Calculated properties

rock-salt magnesia, Ge-on-Mg substitution, charge +1, spin 1/2, about Oh symmetry, nucleus: Mg with 6 O at 2.07 to 2.15 Å, 4.24 Å from the atom with the most spin, mean of 6 alike / PBEsol on HSE06 geometries (remark: this charge is never the stable one; the isotropic part lacks core polarization) / ²⁵Mg isotropic hyperfine coupling constant: -5.41 MHz / ²⁵Mg axial hyperfine parameter b (A∥ = a + 2b): -0.33 MHz